Computed values

## YB₂C (P4₂/mbc, #135)
r²SCAN results
atomic volume: 11 A^3/atom

## Y4AuTeS2 (P2/m)
r²SCAN results
DOS at the Fermi level (SOC included): 0.46 per eV per atom

## Ba₂BiGa₁₁O₂₀ (Cm, #8)
r²SCAN results
formation energy from the elements: -2.2 eV per atom

## Hf₆Rh₇Ga₁₆ (Fm3̄m, #225)
r²SCAN results
imaginary part of the interband dielectric function at 0.5 eV: 60
imaginary part of the interband dielectric function at 0.75 eV: 28
imaginary part of the interband dielectric function at 1 eV: 32
imaginary part of the interband dielectric function at 1.25 eV: 20
imaginary part of the interband dielectric function at 1.5 eV: 18
imaginary part of the interband dielectric function at 2 eV: 20

## C₁₂H₁₈Cl₂N₂PdS (P1̄, #2)
r2SCAN+rVV10 results
formation energy from the elements: -0.2 eV per atom

## MgCo₄O₈ (C2/m, #12)
r2SCAN+U results
3d-projected electron count per Co site in the occupied bands: 7.0
Co 3d-band center vs. VBM (occupied states): -2.95 eV
2p-projected electron count per O site in the occupied bands: 4.9
O 2p-band center vs. VBM (occupied states): -3.33 eV

## Mn6GaC (R-3)
r²SCAN results
maximum local spin magnetic moment μ_spin within a sphere: 3.00 μ_B

## La6Si2Te3Se (C2/m)
r2SCAN+rVV10 results
C46: -10.2 GPa

## Ag₂Cd(CO₃)₂ (R3̄, #148)
r²SCAN results
Vzz(Ag): 2.15 ×10²¹ V/m²
ηQ(Ag): 0.00
Vzz(Cd): -1.16 ×10²¹ V/m²
ηQ(Cd): 0.00
Vzz(C): 2.89 ×10²¹ V/m²
ηQ(C): 0.00

## Pd₆PtAg (P4/mmm, #123)
r²SCAN results
energy width ΔE of the hyperbolic window: 0.00 eV
average imaginary part of the interband relative permittivity (800–2500 nm): 58

## YbIrF6 (Fm-3m)
r²SCAN results
NN Ir–F separation: 1.99 Å
NN Yb–F separation: 2.15 Å

## Zr₃NiRhPdAl₃ (P6̄, #174)
r²SCAN results
Vzz(Zr): 3.46 ×10²¹ V/m²
ηQ(Zr): 0.38
Zr NQCC (absolute value): 14.7 MHz
highest NQR transition frequency for Zr: 4.30 MHz
Vzz(Ni): 3.42 ×10²¹ V/m²
ηQ(Ni): 0.00